{"compound": "additional C atom in a-W4N", "system": "in one cell, at the highest saddle of the easiest endless path, with nearby atoms W 1.93, W 1.98, W 2.18, W 2.23, W 2.36 Å away, without zero-point energy", "method": "PBEsol on rescaled r2SCAN geometries", "remark": "not checked against measurements; for H in metallic glasses such barriers are mostly above the measured ones; a learned potential made the glass", "E_P per atom, from diamond [eV]": 1.80, "diffusion energy barrier [eV]": 2.98}
{"compound": "additional F atom in a-Ir45Ta55", "system": "zero-point energy omitted, average of the model structures", "method": "PBEsol on rescaled r2SCAN geometries", "remark": "not checked against measurements; the search's rougher settings may have chosen the wrong site or path; an unconverged hop may be higher; for H in metallic glasses such barriers are mostly above the measured ones; a learned potential made the glass", "activation energy for permeation per atom relative to F2 gas [eV]": -0.31}
{"compound": "an extra H atom in amorphous Ru70Ta30", "system": "in one cell, at the highest saddle of the easiest endless path, with nearby atoms Ru 1.74, Ta 2.07, Ta 2.15, Ta 2.49 Å away, without zero-point energy", "method": "RPBE on rescaled r2SCAN geometries", "remark": "the same calculation in r2SCAN missed its lab check on diffusion barriers; for H in metallic glasses such barriers are mostly above the measured ones; a learned potential made the glass", "activation energy for permeation per atom relative to H2 gas [eV]": 0.44, "diffusion energy barrier [eV]": 0.49}
{"compound": "additional Ar atom in a-Ti35Al15N50", "system": "in one cell, at the highest saddle of the easiest endless path, with nearby atoms Ti 2.41, Ti 2.49, Ti 2.60, N 2.64, N 2.66, Ti 2.66, N 2.72, N 2.76, Ti 2.84 Å away, without zero-point energy", "method": "r²SCAN", "remark": "not checked against measurements; an unconverged hop may be higher; for H in metallic glasses such barriers are mostly above the measured ones; a learned potential made the glass", "permeation barrier per Ar atom with respect to Ar gas [eV]": 7.24}
{"compound": "an extra Cl atom in amorphous W2C", "system": "in one cell, at the highest saddle of the easiest endless path, with nearby atoms W 2.28, W 2.35, W 2.35, W 2.40, C 2.41, C 2.48, W 2.88 Å away, without zero-point energy", "method": "RPBE on rescaled r2SCAN geometries", "remark": "not checked against measurements; for H in metallic glasses such barriers are mostly above the measured ones; a learned potential made the glass", "activation energy for permeation per atom relative to Cl2 gas [eV]": 5.24}
{"compound": "an extra F atom in amorphous Cu50Ta50", "system": "mean over cells, without zero-point energy", "method": "r²SCAN", "remark": "not checked against measurements; for H in metallic glasses such barriers are mostly above the measured ones; a learned potential made the glass", "activation energy for permeation per atom relative to F2 gas [eV]": -1.06, "diffusion energy barrier [eV]": 1.52}
{"compound": "additional Cl atom in a-W4N", "system": "zero-point energy omitted, average of the model structures", "method": "r²SCAN", "remark": "not checked against measurements; an unconverged hop may be higher; for H in metallic glasses such barriers are mostly above the measured ones; a learned potential made the glass", "activation energy for permeation per atom relative to Cl2 gas [eV]": 3.94}
{"compound": "additional C atom in a-Ru37Ta37N26", "system": "in one cell, at the highest saddle of the easiest endless path, with nearby atoms Ru 1.85, Ru 1.87, Ta 2.30, Ta 2.50, Ta 2.51 Å away, without zero-point energy", "method": "RPBE on rescaled r2SCAN geometries", "remark": "not checked against measurements; a cell of the glass isn't fully settled; the settled glass's own saddles weren't calculated, which makes the barrier unsure; for H in metallic glasses such barriers are mostly above the measured ones; a learned potential made the glass", "E_P per atom, from diamond [eV]": 1.51, "diffusion energy barrier [eV]": 2.00}
{"compound": "an extra O atom in amorphous W39Si23N38", "system": "in one cell, at the highest saddle of the easiest endless path, with nearby atoms Si 1.70, Si 1.76, Si 1.83, W 2.42 Å away, without zero-point energy", "method": "r²SCAN", "remark": "not checked against measurements; a cell of the glass isn't fully settled; the settled glass's own saddles weren't calculated, which makes the barrier unsure; a lower path may have been missed; for H in metallic glasses such barriers are mostly above the measured ones; a learned potential made the glass", "per-atom permeation barrier with respect to gaseous triplet O2 [eV]": -0.18}
{"compound": "an extra O atom in amorphous WSi2", "system": "mean over cells, without zero-point energy", "method": "r²SCAN", "remark": "not checked against measurements; the glass itself settled at a saddle, which makes this unsure; for H in metallic glasses such barriers are mostly above the measured ones; a learned potential made the glass", "per-atom permeation barrier with respect to gaseous triplet O2 [eV]": -0.46}
{"compound": "additional S atom in a-Ti35Al15N50", "system": "in one cell, at the highest saddle of the easiest endless path, with nearby atoms Ti 2.33, Ti 2.41, Ti 2.43, Ti 2.60, N 2.61, N 2.66, Ti 2.96 Å away, without zero-point energy", "method": "PBEsol on rescaled r2SCAN geometries", "remark": "not checked against measurements; the glass itself settled at a saddle, which makes this unsure; for H in metallic glasses such barriers are mostly above the measured ones; a learned potential made the glass", "per-atom permeation barrier with respect to gaseous triplet S2 [eV]": 1.57}
{"compound": "additional C atom in a-Ir45Ta55", "system": "in one cell, at the highest saddle of the easiest endless path, with nearby atoms Ta 2.05, Ir 2.06, Ta 2.08, Ta 2.16 Å away, without zero-point energy", "method": "r²SCAN", "remark": "not checked against measurements; for H in metallic glasses such barriers are mostly above the measured ones; a learned potential made the glass", "E_P per atom, from diamond [eV]": 1.59, "diffusion energy barrier [eV]": 3.39}